Computed values

F6 Hf1 Na2 (P-62m) was studied in r2SCAN+D3(BJ)-ATM (remark: doubtful), where its CBM effective mass equals 1.72 m_e.

Within DFT-PBEsol, K2 Li4 P1 Sb1 (Pmm2) is found to have a CBM effective mass of 0.27 m_e.